Simulation summary

Compound & Space group & Theory & Result \\
\hline
Ga₃Ir₂V₃ & P6̄2m & r²SCAN & V 3d projected DOS at the Fermi level (states/eV per V atom) 1.07; Ir 5d projected DOS at the Fermi level (states/eV per Ir atom) 0.38; Ga 4s projected DOS at the Fermi level (states/eV per Ga atom) 0.017; Ga 4p projected DOS at the Fermi level (states/eV per Ga atom) 0.16 \\
Co3Ir & Cmmm & r²SCAN & Co 3d projected DOS at the Fermi level (states/eV per Co atom) 0.76; Ir 5d projected DOS at the Fermi level (states/eV per Ir atom) 0.72 \\
Pd₄Yb₃ & R3̄ & r²SCAN & Yb 5d projected DOS at the Fermi level (states/eV per Yb atom) 0.37; Yb 4f projected DOS at the Fermi level (states/eV per Yb atom) 4.21; Pd 4d projected DOS at the Fermi level (states/eV per Pd atom) 0.15 \\
MgInAs & R-3m & r2SCAN+rVV10 & In 5s projected DOS at the Fermi level (states/eV per In atom) 0.099; In 5p projected DOS at the Fermi level (states/eV per In atom) 0.21; As 4s projected DOS at the Fermi level (states/eV per As atom) 0.011; As 4p projected DOS at the Fermi level (states/eV per As atom) 0.14 \\